Calculated properties

## CdMg₃S₃Se (Pmm2, No. 25)
DFT (r2SCAN) results
E_f: -1.40 eV atom⁻¹

## AlV₂ (Cmcm, No. 63)
vdW-DF-cx results
remark: doubtful: it includes the strain energy of another functional's geometry
E_f: -0.14 eV atom⁻¹